Simulation summary

We ran GGA-PBEsol on a neutral F vacancy (next to 1 Cl and 5 Cs) in tetragonal Cs2BrClF2 (I4mm, #107) (simulation box of 30 atoms) and found that its cell spin magnetic moment is 1 μB and its largest atomic spin magnetic moment is 0.515 μB.

We ran r²SCAN on a neutral Gd vacancy in orthorhombic CsGdZnTe3 (Cmcm, #63) (simulation box of 36 atoms) (remark: doubtful) and found that its cell spin magnetic moment is 36.75 μB and its largest atomic spin magnetic moment is 7.050 μB.